DFT results

orthorhombic MoSi2 (space group Pnma, No. 62) / r²SCAN / magnetization M 0.00 Bohr magnetons per atom
orthorhombic Sc2TeSe2 (space group Imm2, No. 44) / r2SCAN+rVV10 / magnetization M 0.00 Bohr magnetons per atom
hexagonal NaMg2AlB4 (space group P6_3/mmc, No. 194) / r²SCAN / magnetization M 0.00 Bohr magnetons per atom
orthorhombic V3CS (space group Cmcm, No. 63) / r²SCAN / magnetization M 0.00 Bohr magnetons per atom
KPb5ScO12 (space group Pnma) / r2SCAN+rVV10 / magnetization M 0.00 Bohr magnetons per atom
monoclinic KHf2TiN4 (space group Pm, No. 6) / GGA-PBEsol / magnetization M 0.00 Bohr magnetons per atom
Ti3O (space group P63/mmc) / r²SCAN / magnetization M 0.00 Bohr magnetons per atom
orthorhombic Gd2IrTe (space group Pnma, No. 62) / r2SCAN+rVV10 / magnetization M 0.00 Bohr magnetons per atom